Calculated properties

When H<sub>4</sub>NiNBr<sub>3</sub> (P6<sub>3</sub>, no. 173) is calculated with HSE06, the largest spin moment on one atom is 1.607 μB. We ran r2SCAN on W<sub>2</sub>MnRu<sub>3</sub> (P4/mmm, no. 123) (remark: not the ground state; doubtful) and found that its largest spin moment on one atom is 3.237 μB.